r2SCAN predicts that BaCaTi2O6 (Amm2) (-0.5% biaxial strain in the (001) plane) has a lattice parameter a of 7.779 Å, a cell parameter along the b axis of 5.550 Å, a lattice constant c of 5.636 Å, a theoretical density of 5.037 g/cm^3, a mean nearest-neighbour (NN) spacing of 2.037 Å and a shortest Ba–neighbor distance in the first coordination shell of 2.760 Å.
PBEsol predicts that In5GaAs2P4 (P1) has an average electron effective mass of 0.04 mₑ.
PET-OMat-S (machine-learned potential) predicts that GaAlN2 (P3m1) (+2.25% biaxial strain in the (0001) plane, other dimensions held) has a strain energy Es of 15.54 meV per atom and a ⟨σ∥⟩ (tension positive) of 9.430 GPa.
r2SCAN gives Li4Cl3Br (C2/m) a computed minimum direct band gap of 6.576 eV.
PBE gives HfVSe4 (R-3m) (remark: doubtful: it includes the strain energy of another functional's geometry) a ΔHf of -0.65 eV per atom.
r2SCAN predicts that a freestanding sheet of GeCl2 (germanium dichloride) has an IP of 7.17 eV.
HSEsol gives InPNi2O6 (R3) a magnetic moment of 0.00 μB per atom.
PBEsol gives SrFe2P4O14 (P-1) (+3% biaxial strain in the (001) plane) (remark: not the ground state) a computed E_gap of 0.59 eV.